First-principles data

- FeGeK₂Te₄ in I4̄2m, -1% uniaxial strain along [001]: r²SCAN+rVV10 largest local spin magnetic moment μ_spin 3.490 Bohr magnetons, ΔE vs. the undeformed cell 0.586 meV per atom, uniaxial stress (+ tensile, − compressive) -0.589 GPa
- Ca₅O₆V in C2/m, +2% uniaxial strain along [010]: PBEsol (remark: not the ground state) largest local spin magnetic moment μ_spin 2.246 Bohr magnetons, ΔE vs. the undeformed cell 3.012 meV per atom, uniaxial stress (+ tensile, − compressive) 3.780 GPa
- F₂Mn₂OS₂Sr₂ in I4/mmm: LDA largest local spin magnetic moment μ_spin 4.041 Bohr magnetons
- Br₅CaClMn in P1: r²SCAN+rVV10 largest local spin magnetic moment μ_spin 3.179 Bohr magnetons
- O₆RuSrTe in P312, -0.8% uniaxial strain along [0001]: mBJ largest local spin magnetic moment μ_spin 1.550 Bohr magnetons
- F₆MnSn in P1̄: PBEsol+SOC (remark: not the ground state) largest local spin magnetic moment μ_spin 4.561 Bohr magnetons, magnitude of the largest atomic orbital magnetic moment 0.000 Bohr magnetons
- Tl2MnCl5Br in I4mm, on the lattice of Cs2MnCl5Br: HSE06 largest local spin magnetic moment μ_spin 3.291 Bohr magnetons
- La₂MnO₄ in I4/mmm: AM05+U largest local spin magnetic moment μ_spin 4.397 Bohr magnetons
- AuF₆Fe in R3̄, -1.6% biaxial strain in the (10-10) plane: r²SCAN+rVV10 largest local spin magnetic moment μ_spin 4.005 Bohr magnetons, ΔE vs. the undeformed cell 1.437 meV per atom, average of the two in-plane principal stresses (tension taken as positive) -1.127 GPa
- L21 Fe₂GaMn in Fm3̄m: WC (remark: not the ground state; doubtful: the result may owe much to the strain of another method's geometry) largest local spin magnetic moment μ_spin 1.912 Bohr magnetons
- Ag2FeVS4 in Amm2, on the lattice of Ag2FeSnS4: TM largest local spin magnetic moment μ_spin 3.373 Bohr magnetons
- Bi₂CuF₈ in C2/m: B1WC largest local spin magnetic moment μ_spin 0.812 Bohr magnetons
- F₄Rb₂V in I4/mmm: WC largest local spin magnetic moment μ_spin 2.673 Bohr magnetons
- Ba₂IrO₆Zn in Fm3̄m, +2% biaxial strain in the (001) plane, other dimensions held: PBEsol (remark: not the ground state) largest local spin magnetic moment μ_spin 1.138 Bohr magnetons, ΔE vs. the undeformed cell 9.073 meV per atom, average of the two in-plane principal stresses (tension taken as positive) 5.330 GPa
- Ag₂CrInO₄ in C2/m: PBEsol+SOC (remark: not the ground state) largest local spin magnetic moment μ_spin 2.780 Bohr magnetons, magnitude of the largest atomic orbital magnetic moment 0.032 Bohr magnetons
- AlCoMn₂ in F4̄3m, -1% uniaxial strain along [001]: HSE06 largest local spin magnetic moment μ_spin 3.750 Bohr magnetons, ΔE vs. the undeformed cell 0.525 meV per atom, uniaxial stress (+ tensile, − compressive) -1.250 GPa